First-principles data

Sn4S5Te3 in Cm, +1.5% biaxial strain in the (100) plane; DFT-LDA; density of states within about 0.4 eV of the Fermi level: 0.242 states/eV per atom